First-principles data

rev-vdW-DF2 run on CF3 on the bare rhodium (111) surface, adsorbed without dissociation, 1.01/nm² finished: shortest C(adsorbate)-Rh(surface) bond length = 2.03 Å